Computed values

According to r²SCAN+rVV10, CsBTeS in Immm has a density of 3.59 g/cm³ and a cohesive energy of 3.86 eV/atom.
At the r2SCAN level, beta-BaCu2S2 shows a density of 5.71 g/cm³, an energy above competing phases of 12 meV/atom and a cohesive energy of 4.26 eV/atom.
According to r2SCAN, CuSi2P3 in Imm2 has a density of 3.30 g/cm³, an energy above competing phases of 5 meV/atom and a cohesive energy of 4.17 eV/atom.
According to r2SCAN, CoCuBe2 in P4/mmm has a density of 6.49 g/cm³, a cohesive energy of 4.26 eV/atom and a states at Fermi level of 0.194 per eV per atom.
At the r²SCAN+rVV10 level, Tl2CdSiTe4 in I-42m, #121 shows a density of 6.99 g/cm³, an energy above competing phases of -20 meV/atom and a cohesive energy of 2.96 eV/atom. As measured, it has a density of 7.075 g/cm³ (tetragonal, X-ray density).
At the r²SCAN+rVV10 level, RhTeBr in C2/m shows a density of 6.86 g/cm³, an energy above competing phases of -38 meV/atom and a cohesive energy of 3.81 eV/atom.
At the r2SCAN level, orthorhombic Ba2SiO4 in Pnma, #62 shows a density of 5.44 g/cm³, an energy above competing phases of -76 meV/atom and a cohesive energy of 6.14 eV/atom. As measured, Ba2SiO4 (Pnma) has a density of 5.4 g/cm³.
According to r2SCAN, Li2AuSn2 in I4_1/amd, #141 has a density of 7.18 g/cm³, an energy above competing phases of -32 meV/atom, a cohesive energy of 3.09 eV/atom and a states at Fermi level of 0.27 per eV per atom.
According to r2SCAN, RbLi3Br4 in I-42m, #121 has a density of 3.12 g/cm³ and a cohesive energy of 3.11 eV/atom.
At the r2SCAN level, LiPtH2 in R-3m, #166 shows a density of 9.83 g/cm³, an energy above competing phases of 67 meV/atom, a cohesive energy of 3.37 eV/atom and a states at Fermi level of 0.13 per eV per atom.
At the r2SCAN level, Li2GeS3 in Cmc2_1, #36 shows a density of 2.50 g/cm³, an energy above competing phases of 24 meV/atom and a cohesive energy of 3.65 eV/atom.
According to r²SCAN+rVV10, cubic Rb2TiF6 in Fm-3m has a density of 3.66 g/cm³, an energy above competing phases of 28 meV/atom and a cohesive energy of 4.88 eV/atom. In experiments on Rb2TiF6 (P-3m1), the density is 3.6 g/cm³.
At the r2SCAN level, ScOCl in Cmcm shows a density of 2.62 g/cm³, an energy above competing phases of 6 meV/atom and a cohesive energy of 5.99 eV/atom.
According to r2SCAN, YbPdH3 in Pm-3m, #221 has a density of 9.32 g/cm³, an energy above competing phases of 12 meV/atom and a cohesive energy of 3.19 eV/atom.
According to r2SCAN, Li3AgAl4Te8 in P-4, #81 has a density of 4.31 g/cm³, an energy above competing phases of -1 meV/atom and a cohesive energy of 3.26 eV/atom.
According to r2SCAN, Li2HfH4 in R-3m, #166 has a density of 5.27 g/cm³, an energy above competing phases of 57 meV/atom, a cohesive energy of 3.13 eV/atom and a states at Fermi level of 0.11 per eV per atom.
According to r2SCAN, Lu2ZrH2O4 in I4/mmm, #139 has a density of 8.01 g/cm³, an energy above competing phases of 81 meV/atom and a cohesive energy of 6.19 eV/atom.
At the r²SCAN+rVV10 level, BaAl2Ge2 in I4/mmm shows a density of 4.77 g/cm³, a cohesive energy of 4.06 eV/atom and a states at Fermi level of 0.185 per eV per atom.
At the r2SCAN level, NaBa4Bi3O12 in Im-3m shows a density of 7.36 g/cm³, an energy above competing phases of -35 meV/atom and a cohesive energy of 4.50 eV/atom.
According to r2SCAN, NaSr2Pt2 in Immm, #71 has a density of 7.56 g/cm³, an energy above competing phases of 65 meV/atom, a cohesive energy of 3.86 eV/atom and a states at Fermi level of 0.33 per eV per atom.
At the r²SCAN+rVV10 level, CsRb3NaH5 in P4/nmm, #129 shows a density of 2.79 g/cm³, an energy above competing phases of 6 meV/atom and a cohesive energy of 1.89 eV/atom.
At the PBEsol level, ThAu2Al2 in I4/mmm, #139 shows a density of 11.29 g/cm³ and a states at Fermi level of 0.48 per eV per atom.
At the r2SCAN level, Ru2P in Pnma, #62 shows a density of 9.82 g/cm³, an energy above competing phases of 21 meV/atom, a cohesive energy of 5.77 eV/atom and a states at Fermi level of 0.67 per eV per atom. In experiments on Ru2P (Pnma), the density is 9.855 g/cm³ (x-ray).
According to r²SCAN+rVV10, NaAlTe2 in I-42d, #122 has a density of 3.84 g/cm³ and a cohesive energy of 3.27 eV/atom.